fluorinated monoclinic HfO$_{2}$($\bar{1}$11) surface at a F coverage of 18.3 nm⁻², top Hf atom (originally bonded to 6 F; already out on the surface, 6.3 Å from its lattice site) carrying 3 CH3COO (the surface has 3 F fewer), rebuilt surface structure, A$_{cell}$ = 1.31 nm² / r2SCAN+rVV10 (remark: includes a rearrangement of the surface; the surface has many rebuilt forms, and lower ones may exist; the surface is metastable, as it has a lower form) / atoms-in-molecules (AIM) Bader charge of Hf: 2.85 e / summed ligand Bader charge: -1.91 e / distance the Hf atom is displaced outwards: -0.04 Å / smallest bond length linking the hafnium atom to the surface: 2.05 Å / number of unbroken bonds between the Hf atom and the surface: 2
non-crystalline Ga-Zn oxide of metal composition Ga:Zn = 2:1, Zn atom (bonded to 5 O; to 4 O without the defect; 2.46 Å from the defect) at an O vacancy (charge +2; the missing O was bonded to 2 Ga and 1 Zn; nearest metals Ga at 2.0 Å, Ga at 2.3 Å, Zn at 2.5 Å, Ga at 3.1 Å and Ga at 3.4 Å) / HSE06 on r2SCAN geometries (remark: such values missed their lab check; a learned potential made the glass; includes a lasting rearrangement of the glass) / nuclear quadrupole coupling constant C_Q of ⁶⁷Zn: -26.4 MHz
monoclinic HfO2 (P21/c), Si on Hf's site next to Sn on Hf's site, charge -1, spin 1/2, about C1 symmetry, nucleus: Sn with 6 O at 2.05 to 2.44 Å, part of the defect and with the most spin / DD-PBE0 on HSE06 geometries (remark: this charge is never the stable one; the isotropic part lacks core polarization) / isotropic ¹¹⁹Sn hyperfine coupling constant A$_{iso}$: -21977 MHz / ¹¹⁹Sn dipolar hyperfine coupling T (A∥ = a$_{iso}$ + 2T): -118 MHz
V adatom on Cu(111) / RPBE (remark: the same calculation in r2SCAN+rVV10 missed its lab check on barriers) / lowest hopping diffusion barrier: 0.026 eV
reaction Rh(CH2CHCH2)(CO)2* → Rh(CH2CHCH2)(CO)* + CO* on Si-terminated MnP-type RhSi(011) (axes b < a < c) precovered with 20.2 Rh per nm², A = 1.58 nm² / r2SCAN+rVV10//rev-vdW-DF2 (remark: the same calculation in rev-vdW-DF2 missed its lab check on clean surfaces' barriers; an adsorbed state may be short-lived; it may split as it lands; the surface itself rearranges) / forward barrier E$_{a}$,fwd, referenced to the adsorbed reactant: 0.22 eV
orthorhombic NiSi (No. 62), pair of substitutional Al on the Si site and off-centre substitutional N on the Ni site, MnP structure, 96-atom host supercell, relaxed distance 4.27 Å, ideal site distance 4.09 Å, no common host neighbors, N with 3 Si and 1 Ni neighbors / r2SCAN / nearest N–Si separation: 1.80 Å / off-centre shift of nitrogen relative to its lattice site: 1.03 Å
a single Co adatom at a close-packed step of Rh(100) / transition-state theory on r2SCAN+rVV10 with PBEsol's prefactor (remark: this method missed its lab check on barriers; the program warned about an electronic state; the slab's magnetism may be an artefact) / hop frequency per pathway on the terrace at 25 °C: 0.011 s⁻¹ / hop frequency per pathway on the terrace at 100 °C: 9.2 s⁻¹ / hop frequency per pathway on the terrace at 250 °C: 19000 s⁻¹ / hop frequency per pathway on the terrace at 400 °C: 1.3e+06 s⁻¹
rutile TiO$_{2}$, scandium at the titanium position, under the most favourable growth conditions for the dopant, Δμ_Sc = -8.05 eV and Δμ_Ti = -7.76 eV relative to the elemental phases / r2SCAN with HSE06 band edges (remark: not checked against measurements) / E$_{form}$ at the VBM (q = +1): 1.81 eV
amorphous Ga$_{2}$O$_{3}$, O atom (bonded to 3 Ga; 3.55 Å from the defect) at interstitial H (charge -1; as a hydroxyl; nearest metals Ga at 2.5 Å, Ga at 2.5 Å, Ga at 2.7 Å, Ga at 3.2 Å and Ga at 3.2 Å) / LAK on r2SCAN geometries (remark: such values missed their lab check; a learned potential made the glass; metals trap two of the electrons) / ¹⁷O NMR quadrupolar coupling parameter C_Q: 5.10 MHz
substitutional fluorine impurity (F_O) in an amorphous oxide of In and Ga in the atomic ratio 1:5, on a threefold-coordinated O site with Ga neighbors at 1.83, 1.95 and 1.95 Å in the pristine host / r2SCAN (remark: a learned potential made the glass; not checked against measurements; one site in one model) / Fermi level, counted upwards from the conduction band minimum, at which the ion takes two electrons and parts into a neutral O vacancy and a distant ion (charge +1): 0.99 eV
amorphous InGaZnO_x (In/Ga/Zn molar ratio 1/4/1), O atom (bonded to 1 In and 2 Ga at 1.81 to 2.15 Å), quenched sample no. 6, free of defects / r2SCAN (remark: such values missed their lab check; a learned potential made the glass) / ¹⁷O NMR quadrupolar coupling parameter C_Q: 5.16 MHz / EFG asymmetry parameter η: 0.52
low-cristobalite SiO$_{2}$(101) (single-silanol coverage: 4.9 nm⁻²), band of the C-H stretch of CH bonded to two C and Hf (5 modes per cell) at the reacting site after the step O-Hf(C5H5)(NMe2)(OH)* + H2O → O-Hf(C5H5)(OH)2* + HNMe2 (earlier: HfCp(NMe2)3 binds at O-H and loses NMe2 as HNMe2, then H2O replaces the grafted group's NMe2 with OH, releasing HNMe2), simulation cell of 1.6 nm² / PBEsol (remark: not checked against measurements; the product may have lower forms) / IR intensity per cell from the dynamic dipole normal to the surface: 0.5 km/mol